{"compound": "SrHF", "space_group": "F4̄3m, No. 216", "system": "+1.5% biaxial strain in the (001) plane", "method": "PET-OMAD-S+D3(BJ) (machine-learned potential)", "strain-induced change in total energy [meV/atom]": 2.133, "average in-plane normal stress (+ tensile, − compressive) [GPa]": 1.437}
{"compound": "Hg2SSe", "space_group": "P3m1", "system": "+1% uniaxial strain along [0001]", "method": "PET-OMat-S (machine-learned potential)", "strain-induced change in total energy [meV/atom]": 0.529, "σ (uniaxial, tension positive) [GPa]": 0.585}
{"compound": "CeSrO₃", "space_group": "P3m1, No. 156", "system": "+2.4% biaxial strain in the (0001) plane", "method": "DFT-r2SCAN", "strain-induced change in total energy [meV/atom]": 11.79, "average in-plane normal stress (+ tensile, − compressive) [GPa]": 5.157}
{"compound": "Ta2O5", "space_group": "Pmmn", "system": "+2% biaxial strain in the (100) plane, other dimensions held", "method": "CHGNet 0.3.0+D3(BJ) (machine-learned potential)", "strain-induced change in total energy [meV/atom]": 13.61, "average in-plane normal stress (+ tensile, − compressive) [GPa]": 7.275}